Formula  Case  Theory  Remark  Result
SiN:H (Si-rich, amorphous, H content 13 at.%, model Si52N56H16)  reaction Si-Si + H2 → Si-H + H-Si of one molecule with one Si-Si bond, minimum encountered when sampling such bonds  rev-vdW-DF2 on r2SCAN+rVV10 geometries  barely checked against measurements; the glass is a bond-switching model; probably about 0.2 eV too low, to judge by coupled cluster on molecules  transition-state energy relative to the gas-phase molecule and pristine glass 1.46 eV
glassy La2Si2O7  reaction Si-O + HBr → Si-Br + H-O of one molecule with one Si-O bond, representative scissile bond of 1.66 Å, attacked Si center 4-fold coordinated by O, departing O 2-fold by Si with a bond angle of 118°  PBE0-D3(BJ) on r2SCAN+rVV10 geometries  barely checked against measurements; a learned potential made the glass; other bonds change too; probably about 0.2 eV too low, to judge by coupled cluster on molecules; the search is unsure in glasses with a metal; the highest of 3 saddles; a higher saddle may lie on the way  transition-state energy relative to the gas-phase molecule and pristine glass 1.61 eV
glassy phosphosilicate network of composition Si32P4O74 with 0.125 P atoms per Si  reaction P=O + HCl → P(Cl)-OH of one molecule with one P=O bond, double bond of 1.45 Å with low transition-state and product energies, the attacked P in 4-fold O coordination, the double-bonded O in 1-fold P coordination  rev-vdW-DF2 on r2SCAN+rVV10 geometries  barely checked against measurements; the glass is a bond-switching model; probably about 0.2 eV too low, to judge by coupled cluster on molecules; a higher saddle may lie on the way  transition-state energy relative to the gas-phase molecule and pristine glass 0.96 eV; barrier to reaction from the molecule's energetically most favourable state beside the bond 0.05 eV
Si(111) with one F on each top Si atom  etch step (*Si)SiF3 + Br(g) → *Si• + SiBrF3(g) (Br• breaking the last Si-Si back bond; once the site has reacted with 2 F2), 1.15 nm² supercell  rev-vdW-DF2//r2SCAN+rVV10  r2SCAN+rVV10 missed its lab check on barriers; an adsorbed atom starts beneath the surface; semilocal DFT tends to lower or remove radicals' barriers; without the halogen atom's spin-orbit coupling  transition state energy with respect to the separated reactants 0.05 eV